Calculated properties

## Sr2BiH [P4/mmm, no. 123]
DFT-PBE results
lowest optical-branch frequency at the BZ center (negative for an imaginary mode): 40.35 cm⁻¹

## K2ClBr [R-3m, no. 166]
vdW-DF-cx results
lowest optical-branch frequency at the BZ center (negative for an imaginary mode): 87.77 cm⁻¹

## WMo2N3 [P-3m1, no. 164]
PET-OMAD-S (machine-learned potential) results
lowest optical-branch frequency at the BZ center (negative for an imaginary mode): 80.90 cm⁻¹

## HfRu2VO8 [P-4m2, no. 115]
PET-OMat-S (machine-learned potential) results
lowest optical-branch frequency at the BZ center (negative for an imaginary mode): 57.90 cm⁻¹

## Al3PAsSb [P3m1]
SevenNet-l3i5 (machine-learned potential) results
lowest optical-branch frequency at the BZ center (negative for an imaginary mode): 58.35 cm⁻¹

## Hf2MoCN2 [P-3m1]
SevenNet-0 (machine-learned potential) results
lowest optical-branch frequency at the BZ center (negative for an imaginary mode): 86.31 cm⁻¹

## In3GaP4 [P-43m, no. 215], under uniaxial strain of -2% in the [110] direction
MACE-MPA-0+D3(BJ) (machine-learned potential) results
lowest optical-branch frequency at the BZ center (negative for an imaginary mode): 63.71 cm⁻¹

## CrBr2 [C2/m]
r²SCAN+rVV10 results
remark: not the ground state
lowest optical-branch frequency at the BZ center (negative for an imaginary mode): 71.14 cm⁻¹